* PbRu2O6 [P-31m], neutral Kr interstitial, 27-atom cell, from the pure elements: SevenNet-0 (machine-learned potential) formation energy 4.88 eV